Computed values

With r2SCAN, we obtain for a-Al$_{2}$O$_{3}$/a-Si$_{3}$N$_{4}$ interface with a nearby nitrogen vacancy (4.1 Å deep in the a-Si$_{3}$N$_{4}$ layer measured from interface 2, bonded to 2 Si) (remark: one site in one model; one charge is only metastable; the glass itself may hold the carrier; its rebonding leaves an atom further out short of a bond; not converged with the cell's size; the same calculation in HSE06 missed its lab check) a (+3/+2) charge transition level above the a-Si$_{3}$N$_{4}$ VBM of -0.08 eV and a (+3/+1) charge transition level above the a-Si$_{3}$N$_{4}$ VBM of -0.28 eV.
Calculations on a Si dangling bond (backed by three N) with P in place of the Si near the interface of SiO2 on Si3N4 (model 2) (z = 2.3 Å into amorphous Si$_{3}$N$_{4}$, with z = 0 at interface 1) with TASK (remark: one site in one model; a metastable level in HSE06; the defect moves or rebonds away from this site; its depth differs with its charge; the same calculation in HSE06 missed its lab check) yield a (-1/-2) charge transition level above the a-Si$_{3}$N$_{4}$ VBM of 2.39 eV.